Calculated properties

r2SCAN+rVV10 run on (101) surface of α-cristobalite SiO2 with 4.9 Q³ silanols/nm², band of the bend of OH bonded to Si (mixed with the Si-O stretch of OH bonded to Si; motion of the slab's own bonds; the 3rd highest in wavenumber of 3 such; one mode per cell) at the reacting site after the step O-Ru(C5H5)(CO)2* + H2O → O-Ru(OH)(CO)2* + CpH (earlier: RuCpEt(CO)2 binds at O-H and loses Et as C2H6), 1.6 nm² cell (remark: not checked against measurements; the product may have lower forms) finished: infrared intensity (per cell, field normal to the surface) = 2.5 km/mol
DFT (PBEsol) run on bare Si(100), with buckled dimers (p(2×2)), band of the antisymmetric C-H stretch of CH3 bonded to N (mixed with the C-H stretch of CH3 bonded to N; the lower in wavenumber of 2 such; 2 modes per cell) at the reacting site after the step HfCp(NMe2)3 → Hf(C5H5)(NMe2)2* + NMe2*, 1.2 nm² cell (remark: not checked against measurements; the product may have lower forms) finished: infrared intensity (per cell, field normal to the surface) = 6.1 km/mol